Computed values

We ran rev-vdW-DF2 on an ordered monolayer of the phosphonic acid C18H39O3P (R-PO(OH)2 → RPO3H* + H*, R = octadecyl, H* on a surface anion) on bare AlN(10-10) (4.32 molecules per nm², 2 per cell) (remark: this kind of calculation missed its lab check; such tilts were far too large; protons moved, so the layer isn't quite the equation's product; the molecules pull a cation off the surface, and may etch it) and found that its mean tilt of the tails from the surface normal is 42.5 degrees.
We ran rev-vdW-DF2 on an ordered monolayer of the amine C18H39N (R-NH2 → RNH2*, R = octadecyl) on bare Ag(111) (5.56 molecules per nm², 2 per cell) (remark: this kind of calculation missed its lab check; such tilts were far too large; not every molecule is bonded to the surface) and found that its mean tilt of the tails from the surface normal is 20.5 degrees.
When an ordered monolayer of the sulfonic acid C10H5F17O3S (R-SO3H → RSO3* + H*, R = 1H,1H,2H,2H-perfluorodecyl, H* on a surface anion) on clean alpha-Al2O3 (1-102) (Γ = 3.08 molecules nm⁻², 3/cell) is calculated with rev-vdW-DF2 (remark: this kind of calculation missed its lab check; such tilts were far too large), the mean tilt of the tails from the surface normal is 33.3 degrees.
When an ordered monolayer of the thiol C11H24S (R-SH → RS* + H*, R = undecyl, H* on a surface anion) on clean rutile SnO2 (110) surface (Γ = 4.66 molecules nm⁻², 2/cell) is calculated with rev-vdW-DF2 (remark: this kind of calculation missed its lab check; sensitive to the slab's thickness; such tilts were far too large), the mean tilt of the tails from the surface normal is 36 degrees.
We ran rev-vdW-DF2 on an ordered monolayer of the phosphonic acid C12H27O3P (R-PO(OH)2 → RPO3H* + H*, R = dodecyl, H* on a surface anion) on bare MgO(100) (3.25 molecules per nm², 2 per cell) (remark: this kind of calculation missed its lab check; such tilts were far too large) and found that its mean tilt of the tails from the surface normal is 54.5 degrees.
We ran rev-vdW-DF2 on an ordered monolayer of the carboxylic acid C12H24O2 (R-COOH → RCOO* + ½ H2, R = undecyl) on uncoated NiAl(110) substrate (Γ = 3.46 molecules nm⁻², 2/cell) (remark: this kind of calculation missed its lab check; such tilts were far too large) and found that its mean tilt of the tails from the surface normal is 53 degrees.
We ran rev-vdW-DF2 on an ordered monolayer of the phosphonic acid C6H2F5O3P (R-PO(OH)2 → RPO3H* + ½ H2, R = pentafluorophenyl) on clean Al(111) single-crystal surface (Γ = 3.63 molecules nm⁻², 2/cell) (remark: this kind of calculation missed its lab check; such tilts were far too large) and found that its mean tilt of the tails from the surface normal is 33 degrees.
When an ordered monolayer of the carboxylic acid C5H10O2 (R-COOH → RCOO* + ½ H2, R = butyl) on clean Nb(110) single-crystal surface (Γ = 3.72 molecules nm⁻², 2/cell) is calculated with rev-vdW-DF2 (remark: this kind of calculation missed its lab check; such tilts were far too large; a carboxylate has bent over, and binds through its carbon too), the mean tilt of the tails from the surface normal is 54 degrees.
We ran rev-vdW-DF2 on an ordered monolayer of the alcohol C8H18O (R-OH → RO* + ½ H2, R = octyl) on bare RuAl(110) (5.32 molecules per nm², 2 per cell) (remark: this kind of calculation missed its lab check; r2SCAN+rVV10's magnetism here may be an artefact; such tilts were far too large) and found that its mean tilt of the tails from the surface normal is 32 degrees.